Calculations on Mg$_4$Ca (I4/m) with r2SCAN yield a volume-specific absorption cross-section σ$_{abs}$/V of a small sphere in H₂O (400–700 nm) of 14 μm²/μm³ and a volume-specific absorption cross-section σ$_{abs}$/V of a small sphere in H₂O (700–1350 nm) of 2.1 μm²/μm³.
With r2SCAN, we obtain for HoPt2Si2 (P4/nmm) a volume-specific absorption cross-section σ$_{abs}$/V of a small sphere in H₂O (400–700 nm) of 20 μm²/μm³ and a volume-specific absorption cross-section σ$_{abs}$/V of a small sphere in H₂O (700–1350 nm) of 7.8 μm²/μm³.